Computed values

Sr4RuN4 [C2/c] / r2SCAN+SOC (remark: doubtful: it includes the strain energy of another functional's geometry) / formation energy: -0.57 eV/atom
BiBr₆CsNa₂ [R3], +1.2% biaxial strain in the (0001) plane / HSE06 / calculated E_gap: 4.41 eV
Al₇P₄Sb₃ [R3m], on the lattice of Ga7P4Sb3 / PBEsol (remark: without LO-TO splitting) / maximum zone-center phonon frequency (no LO-TO splitting): 453 cm^-1
In₄Ni₃Pd [Im-3m] / r2SCAN / mean atomic volume: 15.8 Å^3/atom